DFT results

revTPSS predicts that Li4RaSb2 (space group R-3m) (biaxially strained by +1% in the (0001) plane) has an E_strain of 1.192 meV atom⁻¹ and an avg. in-plane stress (+ = tension) of 0.742 GPa.
rVV10 predicts that Zr2PtS3Se3 (space group P3m1) has a volume of 23.3 Å³/atom.
vdW-DF-cx gives PdNiIn2 (space group P4/mmm) a volume of 16.4 Å³/atom.
PET-OMat-S (machine-learned potential) gives In6AlAs7 (space group R3m) an enthalpy of formation of -0.26 eV atom⁻¹.
HSE gives Li5Pt (space group P-62m) a volume of 15.3 Å³/atom.
r²SCAN gives LuInO2F2 (space group Pc) a one-third of the trace of the high-frequency dielectric tensor of 3.317 and a directionally averaged long-wavelength refractive index of 1.821.
GW (G0W0 from HSE06) gives K2ZnZrS4 (space group P2/m) a calculated energy gap of 2.26 eV.
OFR2 predicts that Mo2VSi6 (space group C222) (on the lattice of Ti2VSi6) has a density of states N(E) averaged over approximately EF ± 0.2 eV of 0.322 states/eV per atom.